First-principles data

rev-vdW-DF2 run on OH adsorbed on the Ir(111) surface precovered with 7.8 × 10^14 CO/cm², A = 1.03 nm² finished: net charge of the adsorbed species by Bader analysis = -0.42 e, change in work function due to adsorption = 0.00 eV, highest harmonic vibrational frequency of the adsorbate = 3635 cm-1
r2SCAN+rVV10 run on HBr adsorbed on a clean amorphous HfO2 surface, molecularly adsorbed at 0.84 per nm² (remark: one small patch, and a learned potential made the glass; at best metastable, as a reacted form is lower in r2SCAN+rVV10) finished: net charge of the adsorbed species by Bader partitioning = 0.06 e, ΔE_vac on adsorption = -0.41 eV
r2SCAN+rVV10 run on EtSH adsorbed on GaN(0001), with three F for every four top Ga atoms, molecularly adsorbed at 0.95 per nm² (remark: the slab has an unscreened polarization field; a bond of the surface opens) finished: net charge of the adsorbed species by Bader partitioning = 0.31 e, ΔE_vac on adsorption = -0.65 eV
rev-vdW-DF2 run on SiH3 adsorbed on Si-terminated Mo3Si(110) precovered with 8.9 Cl per nm², A = 1.35 nm² (remark: the layer rearranges into a higher form than its reference, and a lower one may exist) finished: net charge of the adsorbed species by Bader analysis = 0.23 e, change in work function due to adsorption = -0.27 eV, highest harmonic vibrational frequency of the adsorbate = 2199 cm-1
rev-vdW-DF2 run on CH2 adsorbed on the Mo(110) surface precovered with 3.6 × 10^14 PF3/cm², A = 1.12 nm² finished: net charge of the adsorbed species by Bader analysis = -0.72 e, change in work function due to adsorption = 0.10 eV, highest harmonic vibrational frequency of the adsorbate = 2942 cm-1
r2SCAN+rVV10 run on CoCp(CO)2 adsorbed on Ge(100)-(2×1), with one OH and one H on each dimer, and every OH on the same side of the row, coverage 0.78 per nm², intact (remark: at best metastable, as a reacted form is lower in r2SCAN+rVV10) finished: net charge of the adsorbed species by Bader partitioning = 0.03 e, ΔE_vac on adsorption = -0.23 eV
r2SCAN+rVV10 run on HNMe2 adsorbed on α-quartz SiO2(0001) with 9.7 F per nm², molecularly adsorbed at 0.70 per nm² finished: net charge of the adsorbed species by Bader partitioning = 0.09 e, ΔE_vac on adsorption = -0.97 eV
rev-vdW-DF2 run on NH2 adsorbed on Rh(111) precovered with 3.0 PF3 per nm², 1.01 nm² cell finished: net charge of the adsorbed species by Bader analysis = -0.20 e, change in work function due to adsorption = -0.30 eV, highest harmonic vibrational frequency of the adsorbate = 3409 cm-1